According to DFT (r2SCAN), Ni<sub>7</sub>Cu (Fm-3m) has an electronic density of states near the Fermi level (within about 0.2 eV) of 1.093 states/eV per atom, a spin polarisation of the electronic states near the Fermi level of -75.83 % and a maximum site-projected spin moment of 0.780 Bohr magnetons.

According to r2SCAN+D3(BJ), ordered MgHfAs<sub>0.5</sub>P<sub>1.5</sub> (Pm) (under an applied pressure of 1.5 GPa) has an electronic density of states near the Fermi level (within about 0.2 eV) of 0.137 states/eV per atom.

At the DFT (r2SCAN) level, NaPtAgGe2 (I-4m2) shows an electronic density of states near the Fermi level (within about 0.2 eV) of 0.380 states/eV per atom, a Hill-averaged shear modulus G<sub>H</sub> of 16.61 GPa, a Hill-averaged Young's modulus of 46.41 GPa, an elastic stiffness c11 of 110.5 GPa, an elastic stiffness c12 of 34.59 GPa and an elastic stiffness c13 of 71.95 GPa.

According to AM05, SrAg<sub>2</sub>PbS<sub>4</sub> (I-42m) (uniaxial strain ε = -0.75% along [100]) has an electronic density of states near the Fermi level (within about 0.2 eV) of 0.573 states/eV per atom.